(OH + H)/Si(100)-(2×1) with one pair on every dimer and all pairs oriented alike along the row, band of the Si-O stretch of OH bonded to Si (3 modes per cell) at the reacting site before the step O-H* + HfCl4 → O-HfCl3* + HCl, in-plane cell area of 1.2 nm² / r2SCAN+rVV10 / harmonic vibrational frequency of the band's lowest mode 801 cm⁻¹ / harmonic vibrational frequency of the band's highest mode 821 cm⁻¹
low-cristobalite SiO₂(101) (single-silanol coverage: 4.9 nm⁻²), band of the antisymmetric C-H stretch of CH3 bonded to Si (6 modes per cell) at the reacting site before the step O-SiMe3* + SiH2Cl2 → O-SiH2Cl* + SiMe3Cl (earlier: SiMe3(NMe2) binds at O-H and loses NMe2 as HNMe2), in-plane cell area of 1.6 nm² / r2SCAN+rVV10 (remark: such values missed their lab check in r2SCAN+rVV10) / harmonic vibrational frequency of the band's lowest mode 3089 cm⁻¹ / harmonic vibrational frequency of the band's highest mode 3098 cm⁻¹ / ω_harm for an E-field along the surface normal 3097 cm⁻¹ / harmonic wavenumber ν̃ probed by an in-plane electric field 3091 cm⁻¹
β-Si3N4(0001) with 6.0 NH2 and 6.0 NH per nm², band of the C-C stretch of CH bonded to two C and Ru (mixed with the bend of CH bonded to two C and Ru; 2 modes per cell) at the reacting site after the step N-H* + Ru(EtCp)(dmpd) → N-Ru(EtCp)* + Hdmpd (dmpd = 2,4-dimethylpentadienyl), 1.5 nm² cell / r2SCAN+rVV10 (remark: such values missed their lab check in r2SCAN+rVV10; the product may have lower forms) / harmonic vibrational frequency of the band's lowest mode 1375 cm⁻¹ / harmonic vibrational frequency of the band's highest mode 1396 cm⁻¹
Ru(0001) (clean), band of the antisymmetric C-H stretch of CH3 bonded to three Ru (2 modes per cell) at the reacting site after the step NMe2* → NMe* + CH3* (earlier: NMe2 is adsorbed alone), in-plane cell area of 1.0 nm² / r2SCAN+rVV10 (remark: such values missed their lab check in r2SCAN+rVV10; the product may have lower forms) / harmonic vibrational frequency of the band's lowest mode 2836 cm⁻¹ / harmonic vibrational frequency of the band's highest mode 2851 cm⁻¹
4H-SiC(0001) surface with each topmost Si atom terminated by one H, band of the bend of SiH bonded to three C (8 modes per cell) at the reacting site after the step Si-H* + Hf(NMe2)4 → Si-Hf(NMe2)3* + HNMe2, in-plane cell area of 1.0 nm² / r2SCAN+rVV10 (remark: the product may have lower forms; less sure, as it couples to atoms that were held) / harmonic vibrational frequency of the band's lowest mode 770 cm⁻¹ / harmonic vibrational frequency of the band's highest mode 802 cm⁻¹
Mo(110) (clean), band of the antisymmetric deformation of CH3 bonded to N (the lower in wavenumber of 2 such; 2 modes per cell) at the reacting site after the step SiMe3(NMe2) → SiMe3* + NMe2*, in-plane cell area of 1.1 nm² / r2SCAN+rVV10 (remark: such values missed their lab check in r2SCAN+rVV10; the product may have lower forms) / harmonic vibrational frequency of the band's lowest mode 1374 cm⁻¹ / harmonic vibrational frequency of the band's highest mode 1392 cm⁻¹
Si0.5Ge0.5(100)-(2×1), with one H on each dimer atom, band of the antisymmetric C-H stretch of CH3 bonded to C (6 modes per cell) at the reacting site after the step Si-H* + Hf(NEtMe)4 → Si-Hf(NEtMe)3* + HNEtMe, 1.2 nm² cell / r2SCAN+rVV10 (remark: one random arrangement of the alloy; the product may have lower forms) / harmonic vibrational frequency of the band's lowest mode 3087 cm⁻¹ / harmonic vibrational frequency of the band's highest mode 3098 cm⁻¹
amorphous InGaZnO₄ with 6.9 OH/nm², band of the rock of CH3 bonded to C (mixed with the twist of CH2 bonded to C and Zn; the lower in wavenumber of 2 such; 2 modes per cell) at the reacting site before the step O-H* + O-ZnEt* → (O)2Zn* + C2H6 (earlier: ZnEt2 binds at O-H and loses Et as C2H6), in-plane cell area of 1.2 nm² / r2SCAN+rVV10 (remark: such values missed their lab check in r2SCAN+rVV10; one small patch, and a learned potential made the glass) / harmonic vibrational frequency of the band's lowest mode 944 cm⁻¹ / harmonic vibrational frequency of the band's highest mode 963 cm⁻¹